* RuAl in Pm-3m, under a constant hydrostatic tension of 2 GPa, in tension along [111], other stresses relaxed, stress and strain counted from the hydrostatic state: RPBE (remark: past the first instability in r2SCAN) tensile Cauchy stress σ at a strain of 30% 19.4 GPa
* Sb substituting for Si at the coincidence interface of C54 TiSi2(001) with Si-terminated 3C-SiC(111), area per solute 0.59 nm², commensurate at 3:7 surface cells, twist angle of 10.7°, in-plane strains of 1.6% and 1% in SiC, lattice axes labelled a < b < c: r2SCAN meta-GGA (remark: not checked against measurements; an idealized interface, with no sites tried inside the SiC; includes a transfer of charge that parted faces wouldn't have) FS segregation energy on the SiC side of the fracture with respect to substitutional solute in bulk TiSi₂ (negative favors segregation) -1.79 eV
* amorphous InZnO_x (In/Zn = 1/3), O atom (bonded to 1 In and 3 Zn; 4.00 Å from the defect) at interstitial H (charge -1; as a hydroxyl; nearest metals Zn at 2.3 Å, Zn at 2.4 Å, In at 2.7 Å, Zn at 2.7 Å and Zn at 2.8 Å): LAK on r2SCAN geometries (remark: such values missed their lab check; a learned potential made the glass; it may ionize in a larger cell; metals trap two of the electrons, and in HSE06 such forms are almost never as stable as charge +1) ¹⁷O quadrupolar coupling constant C_Q 3.10 MHz
* C₂H₄/anatase TiO₂(101) adsorption system with a bare substrate, intact molecule, surface coverage 0.86 nm^-2: RPBE-D3//r2SCAN+rVV10 electronic adsorption energy ΔE_ads, exothermic negative -0.52 eV
* O₂ on unpassivated GaAs(110), intact molecule, surface coverage 0.74 nm^-2: r2SCAN+rVV10 (remark: this method missed its lab check; a bond of the surface opens) electronic adsorption energy ΔE_ads, exothermic negative -0.89 eV
* In-Ga-Zn oxide (amorphous, 1:1:4 metal atomic ratio), O atom (bonded to 2 In, 1 Ga and 1 Zn; 2.91 Å from the defect) at interstitial H (charge -1; as H on metal; nearest metals In at 1.8 Å, Ga at 2.4 Å, Zn at 2.6 Å, Zn at 2.7 Å and Ga at 3.3 Å): LAK on r2SCAN geometries (remark: such values missed their lab check; a learned potential made the glass; usually not the lowest form at this charge) ¹⁷O quadrupolar coupling constant C_Q -2.83 MHz
* aqueous conversion of [Ca(NH3)(H2O)7]²⁺ (square antiprismatic, singlet) to [Ca(NH3)(H2O)5]²⁺ (octahedral, singlet), liquid water as the balancing species: r2SCAN-D4/SMD//B3LYP-D4 with no outer waters (remark: not checked against measurements) standard Gibbs energy difference (products − reactants) at 25 °C 13.0 kJ mol⁻¹
* ZrO2 in Pca21, Pb on Zr's site: DD-RSH-CAM (remark: this charge state isn't settled) d_NN(Pb–O) at q = +2 2.06 angstrom, off-centre displacement of the Pb atom at charge +2 0.15 angstrom, d_NN(Pb–O) at q = 0 2.07 angstrom, off-centre displacement of the Pb atom at charge 0 0.05 angstrom, d_NN(Pb–O) at q = -2 2.26 angstrom, off-centre displacement of the Pb atom at charge -2 0.13 angstrom